Within PBEsol, a neutral Sn vacancy (14-fold site) in NbCo2Sn in Pmma (32-atom cell) is found to have a D(E) averaged from about 0.4 eV below to about 0.4 eV above EF of 0.815 states/eV per atom, a degree of spin polarisation around EF of -11.50 %, a total magnetic moment per cell of 7.781 μ_B and a maximum atom-resolved spin moment of 0.912 μ_B.
A (001)-oriented surface of Ta2MoGe2Si4 in No. 5 (film 13.2 angstroms in thickness) was studied in MACE-MPA-0 (machine-learned potential), where its surface energy γ equals 1.53 J/m².
Within HSE06, neutral Sb_i in KCdSbCl6 in No. 149 (27-atom simulation cell) is found to have a calculated largest spacing between adjacent energy levels near the Fermi level of 1.713 eV, a calculated occupied-unoccupied gap of 1.713 eV, a total magnetic moment per cell of 1 μ_B and a maximum atom-resolved spin moment of 0.261 μ_B.
Within HSE06+D3(BJ), I_S (next to 1 Mo and 2 Nb) in NbMo2ReS8 in No. 25 (site fraction 1/16) is found to have a D(E) averaged from about 0.4 eV below to about 0.4 eV above EF of 0.189 states/eV per atom.
Neutral Ir_Zn in Y2Ir3Zn in No. 166 (24-atom supercell, referenced to the pure elements) was studied in MACE-MPA-0 (machine-learned potential), where its formation energy E_f equals -0.77 eV.
A (11-20)-oriented surface of Hf2Ta2C3 in No. 160 (film 8.0 angstroms in thickness) was studied in r2SCAN+SOC, where its D(E) averaged from about 0.2 eV below to about 0.2 eV above EF equals 0.562 states/eV per atom.
Hf_Zr (site 1 of 3) in Zr6TiC7 in No. 12 (site fraction 1/18) was studied in r2SCAN+SOC, where its D(E) averaged from about 0.4 eV below to about 0.4 eV above EF equals 0.142 states/eV per atom.
Within sX-LDA, a (100)-oriented surface of ordered In0.2Ga0.2Al0.6P in No. 44 (film 7.8 angstroms in thickness) is found to have a calculated bandgap of 1.59 eV.
Within r2SCAN, Sn substituting for In in ZnIn2 in Fm-3m (1 in 16) (remark: doubtful) is found to have a D(E) averaged from about 0.4 eV below to about 0.4 eV above EF of 0.299 states/eV per atom.
A (11-20)-oriented surface of RbScHgBr6 in No. 149 (film 7.1 angstroms in thickness) was studied in HSE06, where its surface energy γ equals 0.05 J/m².
Within PBEsol, Ni3PtSi4 in No. 6 is found to have a D(E) averaged from about 0.4 eV below to about 0.4 eV above EF of 0.280 states/eV per atom, a shear modulus (VRH average) of 86.29 GPa, a Hill Young's modulus EH of 224.4 GPa, a ΔH_mix relative to NiSi (Pnma) and PtSi (Pnma) of 4.080 meV/atom, a Poisson's ratio (Voigt–Reuss–Hill average) of 0.301 and a polycrystalline longitudinal sound velocity of 6.166 km s⁻¹.
RhCo3Ir5 in No. 44 was studied in PBEsol (remark: doubtful), where its average distance d_avg from Ir to the 12 nearest atoms equals 2.629 Å.